Calculated properties

| Formula | Symmetry | Case | Method | Remark | Result |
|---|---|---|---|---|---|
| interstitial H near the interface of HfO2/SiO2 on Si0.75Ge0.25(001) strained to Si | - | 6.6 Å into the Si0.75Ge0.25 from interface 4, the lower (001) face of Si0.75Ge0.25 against SiO2, bonded to 2 Si at charge +1, bonded to 1 Si at charge -1 | DFT-HSE06 | one site in one model; a metastable level; this method missed its lab check; includes rebonding | ΔQ (0/-1) 6.3 amu^½ Å |
| alpha-Al$_{2}$O$_{3}$ | R$\bar{3}$c | Au interstitial, net magnetization 1 μB (q = 0), 0 μB (q = -1) | DD-r2SCAN | one charge is never the lowest (negative U) | ΔQ (0/-1) 5.85 amu^½ Å; maximum ionic displacement between the 0 and -1 charge states 0.65 angstrom |
| m-HfO$_{2}$ | - | pair made of a H interstitial and a N-on-O substitution, O site with Hf coordination number 3 and average bond distance 2.08 Å, supercell moment 1 μB for charge +1, 0 μB for charge 0 | DFT-r2SCAN | one charge is never the lowest (negative U) | ΔQ (+1/0) 2.65 amu^½ Å; maximum ionic displacement between the +1 and 0 charge states 0.22 angstrom |
| monoclinic Ga$_{2}$O$_{3}$ | - | Mg-on-Ga substitution, Ga site with O coordination number 6 and average bond distance 2.00 Å, supercell moment 2 μB for charge +1, 1 μB for charge 0, metastable atomic arrangement for charge 0 | DFT-HSE06 | - | ΔQ (+1/0) 2.62 amu^½ Å; maximum ionic displacement between the +1 and 0 charge states 0.20 angstrom |
| alpha-GaN | - | Ag-on-Ga substitution, net magnetization 3 μB (q = +1), 2 μB (q = 0) | DFT-HSE06 | - | ΔQ (+1/0) 1.30 amu^½ Å; maximum ionic displacement between the +1 and 0 charge states 0.08 angstrom |
| 4H-SiC | P6$_{3}$mc | Fe interstitial, total spin moment of 3 μB in the +1 charge state and 2 μB in the 0 charge state, with a metastable structure in the 0 charge state | DFT-HSE06 | - | ΔQ (+1/0) 1.13 amu^½ Å; maximum ionic displacement between the +1 and 0 charge states 0.11 angstrom |
| InGaZnO$_{4}$ | P2/m | pair made of a vacancy on the O sublattice and a vacancy on the O sublattice, cation-ordered structure, O site coordinated by 3 In + 1 Zn (mean distance 2.12 Å) and O site coordinated by 3 In + 1 Zn (mean distance 2.12 Å), total magnetic moment 1 μB for q = +1 and 0 μB for q = 0, metastable configuration at q = 0 | DD-r2SCAN | one charge is never the lowest (negative U) | ΔQ (+1/0) 7.29 amu^½ Å; maximum ionic displacement between the +1 and 0 charge states 0.48 angstrom |
| hafnon (HfSiO$_{4}$) | - | vacancy on the Hf sublattice, net magnetization 1 μB (q = -1), 0 μB (q = -2) | DD-r2SCAN | one charge is never the lowest (negative U) | ΔQ (-1/-2) 2.73 amu^½ Å; maximum ionic displacement between the -1 and -2 charge states 0.17 angstrom |
| diamond cubic Si | - | Mo interstitial, net magnetization 1 μB (q = +1), 0 μB (q = 0) | DFT-r2SCAN | - | ΔQ (+1/0) 0.90 amu^½ Å; maximum ionic displacement between the +1 and 0 charge states 0.06 angstrom |
| cubic GaAs | - | vacancy on the Ga sublattice, net magnetization 2 μB (q = -1), 1 μB (q = -2) | DFT-HSE06 | - | ΔQ (-1/-2) 3.05 amu^½ Å; maximum ionic displacement between the -1 and -2 charge states 0.12 angstrom |
| β-Si$_{3}$N$_{4}$ | - | Sc-on-Si substitution, net magnetization 1 μB (q = 0), 0 μB (q = -1) | DFT-r2SCAN | - | ΔQ (0/-1) 0.79 amu^½ Å; maximum ionic displacement between the 0 and -1 charge states 0.08 angstrom |
| quartz (SiO$_{2}$) | P3$_{2}$21 | Cu-on-Si substitution, net magnetization 2 μB (q = -1), 1 μB (q = -2) | HISS | - | ΔQ (-1/-2) 2.50 amu^½ Å; maximum ionic displacement between the -1 and -2 charge states 0.25 angstrom |
| a-SiO$_{2}$/a-InGaZnO$_{4}$ interface with a nearby oxygen vacancy | - | d = 3.3 Å from interface 1 into a-InGaZnO$_{4}$, first shell 1 Ga / 1 In / 2 Zn | DFT-HSE06 | one site in one model; one charge is only metastable; the glass itself may hold the carrier; includes a wider rearrangement of the stack; not converged with the cell's size; a lower structure may be missing; this method missed its lab check; includes rebonding | ΔQ (+2/0) 48.2 amu^½ Å |
| H interstitial near the nitrided SiO$_{2}$/4H-SiC interface on the polar (0001) and (000-1) faces | - | defect 1.9 Å deep in amorphous SiO$_{2}$ from interface no. 1, nitridated SiO$_{2}$ on the Si face of (0001) 4H-SiC, bonding to 1 N at net charge +1 and 1 Si at -1 | DFT-HSE06 | one site in one model; one charge is only metastable; this method missed its lab check; includes rebonding | ΔQ (+1/0) 2.6 amu^½ Å |
| monoclinic ZrO$_{2}$ | P2$_{1}$/c | Rh-on-Zr substitution, net magnetization 1 μB (q = -2), 0 μB (q = -3) | DFT-r2SCAN | one charge is never the lowest (negative U) | ΔQ (-2/-3) 2.32 amu^½ Å; maximum ionic displacement between the -2 and -3 charge states 0.22 angstrom |
| Ge-I | - | pair made of a substitutional Si dopant and a substitutional N dopant, net magnetization 1 μB (q = 0), 0 μB (q = -1) | DD-r2SCAN | - | ΔQ (0/-1) 3.54 amu^½ Å; maximum ionic displacement between the 0 and -1 charge states 0.29 angstrom |